{"compound": "SrB2C2", "space_group": "I4/mcm", "method": "PBEsol", "mean lattice thermal conductivity at 300 K [W/(m K)]": 31.68, "lattice thermal conductivity across the c axis at 300 K [W/(m K)]": 41.58, "lattice thermal conductivity along the c axis at 300 K [W/(m K)]": 11.88, "mean lattice thermal conductivity at 300 K with a single isotope of each element [W/(m K)]": 34.62}
{"compound": "TaNbMoP3", "space_group": "R3", "method": "r2SCAN+SOC", "volume [Å³ per atom]": 15.4}
{"compound": "Zr2ZnC", "space_group": "P63/mmc", "method": "mBEEF", "remark": "doubtful: it includes the strain energy of another functional's geometry", "energy of formation [eV per atom]": -0.59}
{"compound": "Mg5S4Te", "space_group": "I-4m2", "method": "SevenNet-0 (machine-learned potential)", "volume [Å³ per atom]": 25.1}
{"compound": "YSeO3F", "space_group": "P21/m", "system": "+1.5% strain along the [100] axis, no transverse cell relaxation", "method": "GW (G0W0 from r2SCAN)", "calculated smallest direct gap [eV]": 6.847}
{"compound": "Mg3Zn4Te7", "space_group": "R3m", "method": "r2SCAN", "volume [Å³ per atom]": 30.7}
{"compound": "NbRuNiAl", "space_group": "I-4m2", "method": "HSE03+SOC", "lowest optical phonon at the zone centre (negative if imaginary) [cm⁻¹]": 154.6}
{"compound": "InSnS3", "space_group": "P-31m", "method": "HSE06+D3(BJ)", "calculated smallest direct gap [eV]": 1.922}